Simulation summary

## m-HfO<sub>2</sub>(001)/a-SiO<sub>2</sub> heterostructure, Si atom (bonded to 4 O at 1.57 to 1.88 Å; 1.7 Å from the defect's centre; 3.8 Å into the amorphous SiO2 from the interface) at an O vacancy (charge +2; 4.6 Å into the amorphous SiO2 from the interface) in a stack
PBEsol ΔSCF on HSE06 geometries results
remark: atoms' shifts narrowly missed their lab check; one small model of the interface; a final state kept from drawing electrons into an empty level; the frozen core made Si's shifts 12% too large in test molecules
final-state (screening) part of the Si 2p shift (relative to the mean line inside the amorphous SiO2 without the defect): -0.27 eV

## pseudomorphic Si0.5Ge0.5 on Si(001), Si atom (bonded to 2 Si at 2.38 Å and 1 Ge at 2.56 Å; 2.0 Å from the defect's centre; 0.7 Å into the Si from the interface) at a Si vacancy (charge -1; spin moment 1 μB; 0.7 Å into the Si0.5Ge0.5 from the interface) in a stack
PBEsol ΔSCF on HSE06 geometries results
remark: atoms' shifts narrowly missed their lab check; one small model of the interface; includes a move of the unpaired electrons, which photoemission may not show; the frozen core made Si's shifts 12% too large in test molecules
final-state (screening) part of the Si 2p shift (relative to the same atom without the defect): -0.41 eV